| compound | space group | method | remark | energy of mixing from In2Ge2O7 and In2Si2O7 in the C2/m structure [meV/atom] |
|---|---|---|---|---|
| In2SiGeO7 | Cm | PBE+D3(BJ) | doubtful: it includes the strain energy of another functional's geometry | 4.386 |